Calculated properties

Cd2Hg3Zn3S8 (P3m1) by PBE+D4 (remark: doubtful: it includes the strain energy of another functional's geometry) => ΔEf -0.6 eV atom⁻¹
Fe2PtNi (P4/mmm) by PET-OMat-S (machine-learned potential) => ΔEf -0.2 eV atom⁻¹
HfTaSe3Te (Pm) by PBE+D3(BJ) => ΔEf -0.9 eV atom⁻¹
HfZr2N3 (Immm) by PET-OMat-S (machine-learned potential) => ΔEf -1.8 eV atom⁻¹
SrTa2NbC6 (Cm) by PET-MAD-S 1.6 (machine-learned potential) => ΔEf 0.0 eV atom⁻¹
Zr2Ti2NbN5 (C2/m) by DFT (PBEsol) => ΔEf -1.8 eV atom⁻¹
Ag2NiSn (P4/nmm) by DFT (PBE) (remark: doubtful: it includes the strain energy of another functional's geometry) => ΔEf 0.1 eV atom⁻¹
Sc2AlInN4 (Pmm2) by MACE-MPA-0+D3(BJ) (machine-learned potential) => ΔEf -1.3 eV atom⁻¹
In3PAsSb (Imm2) by r2SCAN meta-GGA => ΔEf -0.3 eV atom⁻¹
Hg4Te3S (P-43m) by r2SCAN meta-GGA => ΔEf -0.2 eV atom⁻¹
Ba2PbTi3O9 (P3m1) by WC (remark: doubtful: it includes the strain energy of another functional's geometry) => ΔEf -2.9 eV atom⁻¹
GaAlNP (P3m1) by r2SCAN meta-GGA => ΔEf -0.6 eV atom⁻¹
MgCdZn2O4 (P3m1) by SevenNet-l3i5+D3(BJ) (machine-learned potential) => ΔEf -1.6 eV atom⁻¹
Sr2PbO4-type cadmium stannate by r2SCAN meta-GGA (remark: doubtful: it includes the strain energy of another functional's geometry) => ΔEf -1.6 eV atom⁻¹
BaAg2S2 (P-3m1) by r2SCAN meta-GGA (remark: doubtful: it includes the strain energy of another functional's geometry) => ΔEf -1.0 eV atom⁻¹
MgY2GeSb (Pmc21) by DFT (PBEsol) => ΔEf -0.8 eV atom⁻¹
Y2CoAgBi2 (R3m) by PET-OMat-S (machine-learned potential) => ΔEf -0.5 eV atom⁻¹
In4GaP5 (Imm2) by PET-OMAD-S (machine-learned potential) => ΔEf -0.2 eV atom⁻¹
AlB2P2As (P3m1) by r2SCAN meta-GGA (remark: doubtful: it includes the strain energy of another functional's geometry) => ΔEf -0.1 eV atom⁻¹
Ca6SnGeO2 (P4/mmm) by r2SCAN meta-GGA (remark: doubtful: it includes the strain energy of another functional's geometry) => ΔEf -1.8 eV atom⁻¹
In2Ga2As2SbP (Pm) by DFT (PBEsol) => ΔEf -0.2 eV atom⁻¹
Rb2Au2I3Cl3 (P1) by revTPSS (remark: doubtful: it includes the strain energy of another functional's geometry) => ΔEf -0.9 eV atom⁻¹
SnSeS (Imma) by PET-OMAD-S (machine-learned potential) => ΔEf -0.4 eV atom⁻¹
HfTiSe2Te2 (P2/m), 2D sheet, 1-layer-thick film by DFT (PBE) (remark: doubtful: it includes the strain energy of another functional's geometry) => ΔEf -1.0 eV atom⁻¹